With WC, we obtain for monoclinic potassium sodium gallium oxide (KNaGa2O4) (C2/m) a computed band gap of 2.94 eV.
With PBE+D3(BJ), we obtain for trigonal ordered NbSe1.5Te0.5 (P3m1) a formation energy of -0.74 eV per atom.